Calculated properties

An In atom (with a share of the trapped electrons; neighbours O at 2.13, 2.20, 2.29 and 2.33 Å; nearest metal Zn at 2.66 Å; 1.62 Å from the defect) at an O vacancy (charge 0; the missing O was bonded to 1 In, 2 Ga and 1 Zn; nearest metals In at 1.6 Å, Zn at 2.0 Å, Ga at 2.3 Å, Ga at 2.5 Å and Ga at 2.8 Å) in amorphous InGaZnO4 was studied in LAK on r2SCAN geometries (remark: such values missed their lab check, which had only other elements; a learned potential made the glass), where its indium-115 quadrupolar coupling C_Q equals -149 MHz and its quadrupolar asymmetry parameter ηQ equals 0.44.